At the TPSS level, ordered Ba₀.₅Sr₀.₅Zr₀.₅Ti₀.₅O₃ in Pmm2, #25 shows a volume per atom of 13.7 Å3/atom.